Simulation summary

Formula & Space group & Case & Functional & Remark & Result \\
\hline
TiTaO$_4$ & No. 13 & (0 1 0)-oriented surface, 16.9 Å thick layer & r²SCAN & - & surface energy 1.48 J/m² \\
pyroxene-type BiGaO$_3$ & - & (0 0 1)-oriented surface, 5.0 Å thick layer & r²SCAN+SOC & - & electron affinity 3.17 eV \\
MgY$_2$Ag & - & (110)-oriented slab, ≈10 Å thick, Ag → Au substitution at the outermost Ag sites & optB88-vdW & - & calculated band gap 0.00 eV \\
LiLa$_2$FeO$_6$ & No. 148 & substitutional Sc on the Fe site, 1-in-4 replacement & GGA-PBEsol & not the ground state & net spin moment of the cell 7.075 μB; largest spin moment on one atom 2.196 μB \\
Ti$_3$Ru$_2$ & No. 123 & neutral missing Ti atom (site 4 of 4), 40-atom supercell, Ru-rich conditions & HSE & doubtful: it includes the strain energy of another functional's geometry & defect formation energy 1.89 eV \\
Tl$_2$ReCl$_6$ & No. 225 & - & GGA-PBEsol & not the ground state & largest spin moment on one atom 1.874 μB \\
Cu$_4$P$_3$Se$_4$ & No. 2 & substitutional As on the P site (site 2 of 3), 1-in-12 replacement & DD-r²SCANH & - & calculated widest gap near the Fermi level 1.661 eV; calculated gap between filled and empty levels 1.661 eV \\
MgGa5O8 & F-43m & - & GGA-PBEsol & - & energy of formation -1.99 eV per atom \\
Y6GaSb2 & P-62m & (10-10) surface, 7.1 Å film & r²SCAN & - & surface energy 0.93 J/m² \\
Ga4Al2As3Sb3 & P3m1 & neutral Ga-on-As antisite (site 3 of 3), 36-atom cell, from the pure elements & DFT-LDA & doubtful: it includes the strain energy of another functional's geometry & defect formation energy 2.13 eV \\
GeI$_2$ & No. 164 & 2D sheet, 4 ML & HSE & - & calculated smallest direct gap 2.709 eV \\
SnMoSe$_3$Te & No. 156 & substitutional I on the Te site, 1-in-4 replacement & DFT-LDA & - & density of states within about 0.4 eV of the Fermi level 0.408 states/eV per atom \\
Ti2MoAu & Fm-3m & (110) surface, 4.5 Å film & optB88-vdW & doubtful: it includes the strain energy of another functional's geometry & surface energy 2.02 J/m² \\
double perovskite Ba$_2$ScTaO$_6$ & - & - & GGA-PBEsol & - & longitudinal speed of sound in a polycrystal 6.444 km/s; transverse speed of sound in a polycrystal 3.751 km/s; elastic Debye temperature 516.5 K \\
Mg$_2$MnGaN$_4$ & No. 31 & (1 1 0)-oriented surface, 8.5 Å thick layer & GGA-PBEsol & - & surface energy 1.29 J/m² \\
Nb$_{11}$Mo & No. 65 & (0 1 0)-oriented surface, 20.8 Å thick layer & HSE & - & work function 4.66 eV \\